Formula	Space group	Method	E_f [eV per atom]	measured
Nb6InSb	Pm-3	r2SCAN	-0.20	-
monoclinic TiPoO4	C2/c, No. 15	r2SCANh	-2.19	-
Cs4RbTl3Ni8Cr12O48	R3	r2SCAN+U	-1.68	-
orthorhombic TeO2	Pnma, No. 62	r2SCAN	-0.98	TeO2 (P41212): formation enthalpy -77.1 kcal/mol (298 K)
triclinic Ti5V2O13	P-1, No. 2	r2SCAN+U	-3.09	-
orthorhombic Zr6S	F222, No. 22	r2SCAN	-0.49	-
ScSb3O6	P21	r2SCAN+rVV10	-2.00	-
cubic Nb3Cu	Pm-3n, No. 223	r2SCAN	0.07	-
trigonal LaNb7O19	P321, No. 150	HSE06	-2.86	-
Sc6SeS4	C2/m	r2SCAN	-1.86	-
trigonal Ce2Dy6Lu4Pt3Al2Sn7O42	P-3m1, No. 164	r2SCAN	-2.76	-
monoclinic NiSi3P4	Cm, No. 8	r2SCAN	-0.14	-